Calculated properties

WC gives Sc2GaBi3 (P-6m2) a near-Fermi-level density of states (DOS, window half-width ≈ 0.4 eV) of 0.599 states/eV per atom.

DFT (PBE) predicts that Bi1 In2 Ni6 Sb1 (Pmm2) has a near-Fermi-level density of states (DOS, window half-width ≈ 0.4 eV) of 0.582 states/eV per atom.

DFT (PBEsol) gives Fe5 Mn1 (P-3m1) a near-Fermi-level density of states (DOS, window half-width ≈ 0.4 eV) of 1.112 states/eV per atom, a spin polarization near EF of 44.81 % and a maximum site-projected spin moment of 2.136 μ_B.

DFT (PBEsol) gives MgSnAs2 (R3m) (remark: doubtful) a near-Fermi-level density of states (DOS, window half-width ≈ 0.4 eV) of 0.121 states/eV per atom.

DFT (PBE) gives Zn(Ga) in Ga2 Pt1 (I4/mmm) (12.5% Zn doping, -0.8% biaxial strain in the (001) plane) a near-Fermi-level density of states (DOS, window half-width ≈ 0.4 eV) of 0.379 states/eV per atom.

rev-vdW-DF2 gives In(Pt) (site 3 of 3) in Pt3 Se4 Te2 (P3m1) (substituted fraction x = 1/12) a near-Fermi-level density of states (DOS, window half-width ≈ 0.4 eV) of 0.298 states/eV per atom.

DFT (PBEsol) gives Ni(Si) in tetragonal tungsten disilicide (I4/mmm) (10% Ni doping, -3.6% biaxial strain in the (001) plane) a near-Fermi-level density of states (DOS, window half-width ≈ 0.4 eV) of 0.355 states/eV per atom.

DFT (LDA) predicts that C1 Ge1 Sn2 (R3m) has a near-Fermi-level density of states (DOS, window half-width ≈ 0.4 eV) of 0.153 states/eV per atom, a Voigt–Reuss–Hill shear modulus of 42.21 GPa, a Hill-averaged Young's modulus of 107.3 GPa, an elastic constant C11 of 128.1 GPa, an elastic constant C12 of 49.85 GPa and an elastic constant C13 of 43.41 GPa.

PBE+D3(BJ) predicts that V(N)^0 in rock-salt indium nitride (Fm-3m) (32-atom host supercell) has a near-Fermi-level density of states (DOS, window half-width ≈ 0.4 eV) of 0.088 states/eV per atom.

DFT (PBE) gives V(Hf)^0 in Hf2 N3 Nb1 (Immm) (30-atom host supercell) a near-Fermi-level density of states (DOS, window half-width ≈ 0.4 eV) of 0.321 states/eV per atom.

DFT (PBE) predicts that As substituting for Si (site 1 of 6) in BaLaAuSi3 (Amm2) (1 in 12) has a near-Fermi-level density of states (DOS, window half-width ≈ 0.4 eV) of 0.474 states/eV per atom.

DFT (LDA) gives Ga(Ge) in Ce1 Ge2 Ni2 (I4/mmm) (with 25% gallium) a near-Fermi-level density of states (DOS, window half-width ≈ 0.4 eV) of 1.961 states/eV per atom.

LAK gives Bi substituting for Si in B20 NiSi (P213) (12.5% Bi) a near-Fermi-level density of states (DOS, window half-width ≈ 0.4 eV) of 0.382 states/eV per atom.

PW91 gives Ti6GaAl5 (C2/m) a near-Fermi-level density of states (DOS, window half-width ≈ 0.4 eV) of 0.848 states/eV per atom.

LAK predicts that a neutral W vacancy (next to 1 Mo, 1 Nb, 3 Ta and 9 W) in TaNbW5Mo (R3m) (32-atom cell) has a near-Fermi-level density of states (DOS, window half-width ≈ 0.4 eV) of 0.511 states/eV per atom.

DFT (PBEsol) gives Mg1 Si1 (P-1) a near-Fermi-level density of states (DOS, window half-width ≈ 0.4 eV) of 0.294 states/eV per atom.